amorphous InGaZnO4 of low density (5.53 g/cm³), Ga atom (bonded to 4 O; 3.88 Å from the defect) at an O vacancy holding one H (charge -1; as H on metal; the missing O was bonded to 2 In and 1 Zn; nearest metals In at 2.0 Å, In at 2.1 Å, Zn at 2.7 Å, Zn at 3.5 Å and In at 3.6 Å) by HSE06 on r2SCAN geometries (remark: such values missed their lab check; a learned potential made the glass; it may ionize in a larger cell; metals trap two of the electrons, and in HSE06 such forms are almost never as stable as charge +1) → C_Q (e²qQ/h) of ⁷¹Ga 19.8 MHz
amorphous Ga2O3, Ga atom (bonded to 4 O; to 5 O without the defect; 2.38 Å from the defect) at an O vacancy (charge +2; the missing O was bonded to 3 Ga; nearest metals Ga at 2.4 Å, Ga at 2.4 Å, Ga at 3.0 Å, Ga at 3.2 Å and Ga at 3.5 Å) by r²SCAN (remark: such values missed their lab check; a learned potential made the glass; includes a lasting rearrangement of the glass; the sign means little, as η is near 1) → C_Q (e²qQ/h) of ⁷¹Ga 22.0 MHz, electric field gradient asymmetry parameter 0.96
amorphous indium gallium zinc oxide with an atomic ratio of In:Ga:Zn = 2:1:1, Ga atom (bonded to 5 O; 3.80 Å from the defect) at interstitial H (charge -1; as a hydroxyl; nearest metals Ga at 2.4 Å, In at 2.7 Å, In at 2.9 Å, Zn at 2.9 Å and In at 3.1 Å) by HSE06 on r2SCAN geometries (remark: such values missed their lab check; a learned potential made the glass; the structure isn't a minimum in HSE06; it may ionize in a larger cell; metals trap two of the electrons, and in HSE06 such forms are almost never as stable as charge +1; includes a lasting rearrangement of the glass) → C_Q (e²qQ/h) of ⁷¹Ga 23.4 MHz